Calculated properties

hydroxyl-covered m-HfO2(-111) with terminal OH at 2.3/nm², bridging OH at 2.3/nm² and H2O at 2.3/nm², C atom (in C12H33HfN4; bonded to 3 H and N; C-N 1.47 Å) of reacted Hf(NEtMe)4 (turned into C12H33HfN4 (with H from the slab, on Hf and O)), coverage = 0.76/nm2
functional: r²SCAN ΔSCF on r²SCAN+rVV10 geometries
remark: its lab check passed, but had no case like this; other products may be lower
C 1s binding energy (referenced to the vacuum level of the adsorbate-free surface, calibrated to one measured line): 290.77 eV

N2H4 adsorbate on Rh(211) precovered with ethylcyclopentadienyl at an areal density of 1.7 nm⁻², lateral cell area: 1.78 nm²
functional: rev-vdW-DF2
remark: this method missed its lab check on clean surfaces
binding energy to the surface (negative if bound): -1.46 eV

Si0.5Ge0.5(100) dimer row with OH on Si and H on Ge in every dimer, alternating side to side, band of the symmetric Mo-O stretch of O bonded to Mo (one mode per cell) at the reacting site after the step O-H* + MoO2Cl2 → O-MoO2Cl* + HCl, A_cell = 1.2 nm²
functional: PBEsol
remark: not checked against measurements; one random arrangement of the alloy; the product may have lower forms; rough, from few k-points
IR intensity per cell summed over both in-plane directions: 240 km/mol

substitutional S on one Sc site 4.8 Å below the Sc-terminated ScSi(010) surface, in the c < a < b setting, S leaves the lattice site during relaxation
functional: rev-vdW-DF2
remark: this method missed its lab check on pure metals
substitutional formation energy E_f (μ_S from gaseous H2S minus H2, μ_Sc from bulk solid Sc): 2.20 eV

single Br atom inserted into amorphous Ru50Ta50, in one cell, at the most stable site, with nearby atoms Ru 2.43, Ru 2.49, Ta 2.50, Ru 2.63, Ta 2.65, Ta 2.72, Ta 3.20 Å away, without zero-point energy
functional: r2SCAN
remark: not checked against measurements; a most stable site has a host atom moved to another place, and a lower one may have been missed; a learned potential made the glass
dissolution energy per atom from gaseous Br2 at the most stable site: 1.58 eV

diamond-cubic Ge (Fd-3m), Sn on Ge's site next to interstitial F, at the measured lattice, charge +1, C1 but nearly Cs symmetry
functional: RPBE
F-Ge bond distance at the defect in the 64-site cell with one k-point: 1.931 angstrom

Mo2C (Pbcn), dissolved Mg, rich limits set by the pure elements or spontaneous vacancies, ignoring other compounds
functional: RPBE on r²SCAN geometries
remark: the same calculation in r2SCAN missed its lab check
activation energy for Mo-vacancy-mediated diffusion at equilibrium under Mo-rich conditions, referenced to the most stable site: 5.03 eV
C-rich equilibrium activation enthalpy of diffusion via V_Mo, with its most stable site as the zero of energy: 4.76 eV

amorphous AlOF (a-AlOF), ligand transfer F* + AlCl2(CH3) → Cl* + AlFCl(CH3), which hands Cl to a top Al atom (originally bonded to 4 F and 2 O), A = 1.39 nm² per surface cell
functional: ωB97M-V//r²SCAN+rVV10
remark: not checked against measurements; one site of one small amorphous model; the starting site has a lower form
ΔE of the deepest bound state found vs. the separated reactants: -2.08 eV
ΔE_rxn from the most strongly bound state found to the separated products: 2.12 eV

CH3CHOH adsorbed on Mo(110) precovered with 1.1 PhMe per nm², lateral cell area: 1.75 nm²
functional: RPBE//rev-vdW-DF2
remark: the same calculation in rev-vdW-DF2 missed its lab check on clean surfaces
formation energy (gas-phase references: CH4, H2O, H2): 2.21 eV

Cu on In's site with added H near the interface of amorphous HfO2 on amorphous In2O3, 3.2 Å into the amorphous In2O3 from interface 1
functional: r2SCAN
remark: one site in one model; the glass itself may hold the carrier; includes a wider rearrangement of the stack; involves a charge at which the stack's own anions bond to each other; its depth differs with its charge; not checked against measurements
Et − Ev (+4/+3), a-In2O3: 0.01 eV
Et − Ev (+3/+1), a-In2O3: 0.48 eV
Et − Ev (+3/0), a-In2O3: 0.64 eV

gaseous TeO2Br2, name: dibromodioxotellurium
functional: G0W0@ωB97X-D3(BJ)//ωB97X-D3(BJ)
remark: not checked against measurements
binding energy of occupied level 8 counted down from the HOMO, degenerate levels counted once: 14.4 eV
binding energy of occupied level 9 counted down from the HOMO, degenerate levels counted once: 15.0 eV
binding energy of occupied level 10 counted down from the HOMO, degenerate levels counted once: 15.5 eV
binding energy of occupied level 11 counted down from the HOMO, degenerate levels counted once: 19.9 eV
binding energy of occupied level 12 counted down from the HOMO, degenerate levels counted once: 25.6 eV
binding energy of occupied level 13 counted down from the HOMO, degenerate levels counted once: 26.1 eV

ordered Ga0.5Al0.5Sb (P-4m2, #115), Cd dopant on an Al site (Cd_Al), ordered alloy, elemental reference states for all atomic chemical potentials
functional: r²SCAN+rVV10 with HSE06 band edges
remark: not checked against measurements
E_form (EF at midgap): 0.65 eV
stable charge state q at midgap EF: -1 e

reaction IrCp(CO)2* + O* → IrCp(CO)* + CO2* on Ir(111) precovered with 7.4 O per nm², lateral cell area: 1.61 nm²
functional: r²SCAN+rVV10//rev-vdW-DF2
remark: the same calculation in rev-vdW-DF2 missed its lab check on clean surfaces' barriers; the barrier may be far too high, as the path may not begin at the reactant's lowest pose
activation energy relative to the separately adsorbed reactants: 1.23 eV

Ti2AlC (P6_3/mmc, #194), one P atom captured by the C monovacancy, phosphorus with 6 Ti in its first coordination shell
functional: r2SCAN
QTAIM atomic charge q(P): -1.66 e
QTAIM atomic basin volume of P: 18.3 Å3

wurtzite AlN (P63mc), Ca on Al's site next to a vacancy of N, net spin 0 μB at charge +2 and 1 μB at charge +1
functional: DD-r²SCAN
remark: such values missed their lab check
vertical transition energy for radiative electron capture, initial charge state +2: 3.50 eV
vertical photoionization energy for electron emission from charge state +1: 5.91 eV
vertical photoluminescence energy for hole capture at charge +1: 0.74 eV
optical ionization energy (vertical) for hole detrapping from charge +2: 3.15 eV

interstitial C near the interface of HfO2/SiO2 on Si(001) (model 2), 0.1 Å into the amorphous SiO2 from interface 3, the second interface of SiO2 with HfO2, bonded to 2 O + 1 Si at charge +2, bonded to 1 Hf + 1 O + 1 Si at charge -1
functional: TASK
remark: one site in one model; shallow levels aren't counted; includes a wider rearrangement of the stack
stable charge state at the Si VBM: 2 e
equilibrium charge state at EF = EC in Si: -1 e

tetragonal P42/nmc HfO2 with Al and Mo substituting 12.5% and 6.25% of the cations, respectively, zero pressure, one Hf26Al4Mo2O64 SQS
functional: LDA
remark: not checked against measurements; the tetragonal cell is distorted, and is tetragonal only on average
shortest lattice parameter of the pseudocubic cell: 4.964 angstrom
intermediate pseudo-cubic cell parameter: 4.984 angstrom
long-axis lattice parameter of the pseudocubic cell: 5.128 angstrom

a-GaZnO (Ga:Zn = 1:1), O atom (neighbours Ga at 1.81 Å (which has 4 O), Zn at 1.87 Å (4 O), Zn at 2.07 Å (5 O); 2.63 Å from the defect) at an O vacancy (charge +2; the missing O was bonded to 2 Ga and 2 Zn; nearest metals Ga at 2.2 Å, Zn at 2.4 Å, Zn at 2.5 Å, Ga at 2.6 Å and Ga at 3.2 Å)
functional: r²SCAN with half a core hole
remark: such values missed their lab check; a learned potential made the glass
ΔE_onset (O K-edge XAS, relative to the same atom without the defect): -0.71 eV
shift in the center of gravity of the O K-edge absorption relative to the same atom without the defect: -0.25 eV

ordered Ga0.875Al0.125As (F-43m, #216), interstitial Au (Au_i), alloy with an ordered atomic arrangement
functional: DD-RSH-CAM
remark: a lower state may be missing; this method missed its lab check
max. stable charge state q: 1 e
lowest stable charge state: -1 e

GaSb (F-43m) with Mg on 6.25% of the Ga sites (1.1×10²¹ cm⁻³), periodic array of neutral dopants, at the undoped r2SCAN+rVV10 lattice, no spin-orbit coupling
functional: LAK on r²SCAN geometries
remark: not checked against measurements
scattering potential of the dopant for valence band holes (product of cell volume and r.m.s. matrix element, wave vector change 0.73 Å⁻¹, 0.32 eV from the band edge): 65 eV Å³

aqueous reduction [PtCl2(OH)2(H2O)2] + 2 e⁻ → [PtCl2(OH)2]²⁻ + 2 H2O
functional: ωB97M-V/SMD//B3LYP-D4 with 12 explicit outer waters
remark: the method's mean absolute error on like measurements is 0.19 V
standard reduction potential E° versus the standard hydrogen electrode: 0.73 V

Ni2Al3 (P-3m1), Bi migration by the vacancy mechanism, on Al's site, paired with a vacancy of Al
functional: r2SCAN
q_Bader(Bi) at the transition state: -0.27 e
μ(Bi) at the transition state: 0 μB
relaxation volume at the saddle point: 8.2 Å3
d_min(Bi-Ni) at the TS: 2.49 angstrom
d_min(Bi-Al) at the TS: 2.86 angstrom

clean Ru(0001), band of the antisymmetric N-C stretch of CH3 bonded to N (mixed with the rock of CH3 bonded to N; the lower in wavenumber of 2 such; 2 modes per cell) at the reacting site after the step Ta(NMe2)5 → Ta(NMe2)4* + NMe2*, A_cell = 1.0 nm²
functional: r²SCAN+rVV10
remark: the product may have lower forms
average length of the stretching bonds: 1.467 angstrom
bond-parallel Cartesian force constant k∥ between the two bonded atoms: 17.5 eV/Å²
assigned motion's contribution to the vibrational band: 52 %

reduced-density amorphous InGaZnO4 (ρ = 5.53 g cm⁻³), O atom (of a hydroxyl; neighbours In at 2.15 Å (which has 6 O), In at 2.19 Å (6 O), In at 2.48 Å (6 O); H at 0.964 Å; 0.96 Å from the defect) at interstitial H (charge +1; as a hydroxyl; nearest metals In at 2.6 Å, Zn at 2.7 Å, In at 2.8 Å, Ga at 3.0 Å and In at 3.1 Å)
functional: r²SCAN with a full core hole
remark: such values missed their lab check; a learned potential made the glass
ΔE_onset (O K-edge XAS, relative to the same atom without the defect): 1.75 eV
shift in the center of gravity of the O K-edge absorption relative to the same atom without the defect: 1.19 eV